Simulation summary

r2SCAN gives SnGa₄S₇ (space group Pc) a shortest center-to-vertex distance in the Ga coordination polyhedron of 2.222 angstrom and a first-shell Ga bond distance (max.) of 2.343 angstrom. HSE06 gives ZnGa₂S₂TeSe (space group P1) (remark: doubtful: two programs disagree under PBEsol) a shortest center-to-vertex distance in the Ga coordination polyhedron of 2.300 angstrom. PBEsol gives Au7In2Ga2 (space group C2/m) a shortest center-to-vertex distance in the Ga coordination polyhedron of 2.559 angstrom and a first-shell Ga bond distance (max.) of 2.736 angstrom. HSE06 predicts that Ga2STe2 (space group Imm2) (-0.75% biaxial strain in the (100) plane) (remark: doubtful: two programs disagree under PBEsol) has a shortest center-to-vertex distance in the Ga coordination polyhedron of 2.223 angstrom and a first-shell Ga bond distance (max.) of 2.223 angstrom.